Simulation summary

rhombohedral Li3NbS3Te (R3m) was studied in hybrid DFT (HSE06), where its calculated energy band gap equals 3.1 eV.
Within PET-OMat-S (machine-learned potential), monoclinic Lu2Ti2O7 (C2/m) ([001] axis strained uniaxially by +1.5%) (remark: without LO-TO splitting) is found to have a highest optical phonon frequency at Γ of 828 cm⁻¹.